{"compound": "Hf3SSe2Te3", "system": "neutral S vacancy in a sheet, 36-atom cell", "method": "GGA-PBEsol", "thickness excluding van der Waals radii [angstrom]": 3.589, "average outward relaxation of the first-neighbor shell around the defect [angstrom]": 0.452, "maximum host-atom displacement Δr_max [angstrom]": 0.452}
{"compound": "Zr3InC", "space_group": "C2/m", "system": "(100) surface, 9.7 Å film", "method": "DFT-LDA", "electronic density of states near the Fermi level (within about 0.2 eV) [states/eV per atom]": 0.855}